First-principles data

[DFT (PBEsol)] lanthanum palladium antimonide LaPd2Sb2 (P4/nmm), germanium-on-antimony substitution (Ge_Sb) (5-fold site), 25% Ge: mean density of states in a window of roughly ±0.4 eV centred on EF = 0.467 states/eV per atom
[DFT (PBE)] barium titanium vanadium oxide Ba2TiVO6 (P4/mmm): mean density of states in a window of roughly ±0.4 eV centred on EF = 0.240 states/eV per atom, spin polarization near the Fermi level = 71.93 %
[DFT (PBE)] CoNiAl2 (P4/mmm): mean density of states in a window of roughly ±0.4 eV centred on EF = 0.556 states/eV per atom
[DFT-LDA] Hf2CS (R-3m), neutral hydrogen interstitial defect (H_i), 28-atom cell: mean density of states in a window of roughly ±0.4 eV centred on EF = 0.259 states/eV per atom
[DFT (PBE)] TiNb3C2N2 (P3m1): mean density of states in a window of roughly ±0.4 eV centred on EF = 0.528 states/eV per atom
[WC] CaMg2 (P63/mmc), neutral Mg vacancy (12-fold site), 36-atom cell: mean density of states in a window of roughly ±0.4 eV centred on EF = 0.668 states/eV per atom
[revPBE] perovskite CaNiH3: mean density of states in a window of roughly ±0.4 eV centred on EF = 0.177 states/eV per atom
[DFT (PBEsol)] Th2Ni17 (P63/mmc): mean density of states in a window of roughly ±0.4 eV centred on EF = 1.374 states/eV per atom, spin polarization near the Fermi level = -31.89 %, maximum local spin moment = 0.409 Bohr magnetons
[PBE+D3(BJ)] tantalum niobium sulfide Ta3NbS8 (Pmm2), phosphorus-on-sulfur substitution (P_S) (site 1 of 4), 1 in 16 (remark: doubtful): mean density of states in a window of roughly ±0.4 eV centred on EF = 0.626 states/eV per atom
[LAK] AgNiAu2Sn2 intermetallic (Cmcm): mean density of states in a window of roughly ±0.4 eV centred on EF = 0.482 states/eV per atom
[DFT (PBEsol)] CSi3 (Cm): mean density of states in a window of roughly ±0.4 eV centred on EF = 0.209 states/eV per atom
[r2SCAN meta-GGA] rock-salt ZrN (Fm-3m): mean density of states in a window of roughly ±0.4 eV centred on EF = 0.318 states/eV per atom